B3LYP-D4/C-PCM gives the second transition state in the aqueous cleavage of the Si-C bond of SiF3-CH2NH2 (a cluster model of a low-k film, as made or after a plasma) by OH⁻ (3 further explicit waters, etchant at 1 mol/L, associative path; at this point: Si-O forms and H transfer) a Si-C bond distance (bond to the leaving group) of 1.924 Å, an imaginary frequency (absolute value) of 94 cm^-1, a silicon–oxygen separation along the forming bond of 2.496 Å and an entering group–reaction centre–leaving group angle of 80 °.

HSE06 on r2SCAN geometries predicts that an O atom (bonded to 2 In, 1 Ga and 1 Zn; 3.19 Å from the defect) at an O vacancy (charge +2; the missing O was bonded to 2 In and 2 Zn; nearest metals In at 1.8 Å, Zn at 2.0 Å, Zn at 2.3 Å, In at 3.0 Å and Ga at 3.3 Å) in amorphous In-Ga-Zn oxide (In:Ga:Zn = 2:3:1) (remark: such values missed their lab check; a learned potential made the glass) has a ¹⁷O quadrupole coupling constant (C_Q) of 3.54 MHz.

r2SCAN on r2SCAN+rVV10 geometries gives one HF molecule in amorphous As2Se3 (at one cell's lowest site, centred 3.04 Å from the nearest atom of the undisturbed glass, closest contact H to Se 2.23 Å) (remark: not checked against measurements; a learned potential made the glass) a dissolution energy (referenced to the free gas, negative if favorable) of -0.41 eV.

r2SCAN+rVV10 gives Ni adatom at a close-packed Nb(110) step (remark: this method missed its lab check on barriers; the program warned about an electronic state; the slab's magnetism may be an artefact) an Ea for hopping along the step foot of 0.427 eV.

r2SCAN+rVV10 gives the reaction Si-N + HBr → Si-Br + H-N of one molecule with one Si-N bond in amorphous Si4O5N2 (at one 1.73 Å bond picked as typical, with the attacked Si bonded to 2 O and 2 N, and the leaving N to 3 Si at angles of 123° and 125° to the bond, in the product) (remark: a learned potential made the glass; the attacked bond doesn't fully break) a net Bader charge of the silicon atom under attack of 3.10 e, a Bader charge of the leaving nitrogen of -1.98 e, a net atomic charge of the molecule's Br from Bader analysis of -0.66 e and a Bader charge on the transferred H atom of 0.43 e.

rev-vdW-DF2 gives a layer of atomic H on the Si-terminated C49-TiSi2(021) surface (axes a < c < b, 9.8 H atoms/nm²) (remark: this method missed its lab check on pure metals; the real surface would probably be partly covered by its own adatoms) a mean E_ads per H vs. ½ H2(g), negative = exothermic of -0.22 eV.

r²SCAN gives a Zn atom (bonded to 4 O; 3.59 Å from the defect) at interstitial H (charge +1; as a hydroxyl; nearest metals Zn at 2.4 Å, Zn at 2.6 Å, In at 2.7 Å, In at 2.9 Å and In at 2.9 Å) in amorphous indium zinc oxide with an atomic In:Zn ratio of 2:1 (remark: such values missed their lab check; a learned potential made the glass) a ⁶⁷Zn NQCC (C_Q) of 17.8 MHz and a η (EFG) of 0.83.

GGA-PBEsol predicts that a (001)-oriented BaTiO3/BaSnO3 perovskite superlattice (2 and 2 cation planes in turn, stress-free, space group Amm2, pseudocubic axes a ≤ b) (remark: not checked against measurements; its symmetry isn't settled) has an average Ti polar off-centering along a of 0.146 Å, an average polar displacement of Ti along b of 0.146 Å, a c component of the average Ti polar displacement of 0.000 Å and a formal-charge ionic polarization of 15.0 μC cm⁻².

r2SCAN ΔSCF gives a Zn atom (neighbours O at 1.91, 1.95, 1.96 and 2.07 Å; nearest metal Zn at 2.78 Å) in amorphous indium zinc oxide with an atomic In:Zn ratio of 1:2 (defect-free, quenched sample 4) (remark: not checked against measurements; a learned potential made the glass) a Zn 2p binding energy relative to the average for zinc in the defect-free film of -0.06 eV.

r2SCAN ΔSCF on r2SCAN+rVV10 geometries gives a Sn atom (in ClSn; bonded to Cl, and to 3 Ir of the surface) of reacted SnCl4 (split into ClSn (on Ir) and 3 × Cl (on Ir)) on (2×2) phase of fcc-site O on Ir(111) at 1/4 ML coverage (coverage 0.98 per nm²) (remark: not checked against measurements; other products may be lower) a XPS chemical shift of Sn 3d5/2 vs. Sn bonded to 4 Cl in SnCl4(g) (adsorbate-free surface work function added) of -3.63 eV, a tin 3d5/2 chemical shift (initial-state part, relative to tin bonded to 4 Cl in SnCl4 vapour, after adding the work function of the surface without adsorbates) of -0.45 eV and a final-state (FS) term of the Sn 3d5/2 CLS (ref. Sn bound to 4 Cl in SnCl4 gas, adsorbate-free surface WF added) of -3.18 eV.

r²SCAN gives the point defect Ca_Ti in RuTi (Pm-3m, No. 221) (rich limits set by the pure elements or spontaneous vacancies, ignoring other compounds) (remark: not checked against measurements; may not be converged with the cell's size) a dissolution energy of Ca from bulk Ca (Ru-rich) of 1.30 eV and a dissolution energy of Ca from bulk Ca (Ti-rich) of 3.00 eV.

RPBE//rev-vdW-DF2 predicts that the reaction RhO(MeCp)* → Rh(MeCp)* + O* on Rh(100) (remark: a bond is so stretched that an adsorbate may be little more than its pieces) has an Ea from the adsorbed reactant of 0.44 eV.

r2SCAN+rVV10 predicts that a coherent periodic TiO2/SnO2 multilayer in the anatase structure with (100)-oriented layers (2 and 2 cation planes in turn, stress-free, space group Pmna) (remark: not checked against measurements) has an ECoN(Sn) of 6, a max. Sn displacement from ideal site of 0.03 Å and a max. O displacement from ideal site of 0.09 Å.

HSE predicts that the point defect Pd_Ga in CuAu-type InGaAs2 (net spin 1 μB at charge 0 and 0 μB at charge -1) (remark: from an extrapolated curve; such barriers missed their lab check, and real ones can be far lower) has a hole capture barrier Eb (classical, CCD, initial charge state q = -1) of 0.10 eV.

LAK on r2SCAN geometries gives an O atom (bonded to 1 In and 2 Ga; 3.83 Å from the defect) at an O vacancy (charge 0; the missing O was bonded to 1 In and 2 Ga; nearest metals Ga at 1.6 Å, In at 1.7 Å, Ga at 1.9 Å, Ga at 3.0 Å and Ga at 3.4 Å) in amorphous indium gallium oxide with an atomic In:Ga ratio of 1:2 (remark: such values missed their lab check; a learned potential made the glass) a ¹⁷O quadrupole coupling constant (C_Q) of 4.88 MHz.

optB88-vdW//rev-vdW-DF2 predicts that the reaction N2H4* → NH2NH* + H* on Mo(321) precovered with 7.2 Cl per nm² (1.11 nm² cell) (remark: the same calculation in rev-vdW-DF2 missed its lab check on clean surfaces' barriers) has an Ea from the adsorbed reactant of 0.77 eV, a reverse reaction barrier with respect to separately adsorbed products of 1.22 eV and a transition-state energy relative to that on the clean surface, both referenced to the gas phase of 0.16 eV.